We ran DFT-r2SCAN on Ba4Ti6O13N (I4/mmm) and found that its density is 5.73 g/cm³, its energy above competing phases is 15 meV/atom, its cohesive energy is 6.47 eV/atom and its states at Fermi level is 0.12 per eV per atom. We ran DFT-r2SCAN on monoclinic Sr7Ru12O36(O2)2 (#12) and found that its density is 4.94 g/cm³, its energy above competing phases is 25 meV/atom and its cohesive energy is 5.03 eV/atom. We ran DFT-r2SCAN on rhombohedral Sc3Ru5Si (#166) and found that its density is 7.76 g/cm³, its cohesive energy is 5.90 eV/atom and its states at Fermi level is 0.688 per eV per atom. We ran DFT-r2SCAN on PbIr2O6 (P-31m) and found that its density is 9.38 g/cm³, its energy above competing phases is 73 meV/atom, its cohesive energy is 4.71 eV/atom and its states at Fermi level is 0.35 per eV per atom. When ZnHPTeO6 (P21) is calculated with vdW-DF-cx, the density is 4.56 g/cm³ and the energy above competing phases is 35 meV/atom. When orthorhombic SrPdO3 (#63) is calculated with DFT-r2SCAN, the density is 6.55 g/cm³, the energy above competing phases is 23 meV/atom and the cohesive energy is 4.48 eV/atom. When cubic AgGa3Te5 (#198) is calculated with r2SCAN+rVV10, the density is 5.89 g/cm³ and the cohesive energy is 3.07 eV/atom. When Zr15Ni16Sn14Sb2 (I-42m) is calculated with DFT-r2SCAN, the density is 7.69 g/cm³, the energy above competing phases is 40 meV/atom, the cohesive energy is 5.18 eV/atom and the states at Fermi level is 0.42 per eV per atom. When Mg2VO4 (I41/amd) is calculated with r2SCAN+U, the density is 3.76 g/cm³ and the energy above competing phases is 43 meV/atom. As measured, Mg2VO4 (spinel, Fd-3m) has a density of 3.66 g/cm³ (X-ray density). When tetragonal HgIn2SnSe2S4 (#141) is calculated with r2SCAN+rVV10, the density is 5.52 g/cm³, the energy above competing phases is 42 meV/atom and the cohesive energy is 3.27 eV/atom. When monoclinic Sr29Ac2O32 (#12) is calculated with DFT-r2SCAN, the density is 5.24 g/cm³, the energy above competing phases is 31 meV/atom and the cohesive energy is 5.38 eV/atom. We ran DFT-r2SCAN on Rb4Hf2B7N7F12 (P3) and found that its density is 3.75 g/cm³, its energy above competing phases is 34 meV/atom and its cohesive energy is 5.87 eV/atom.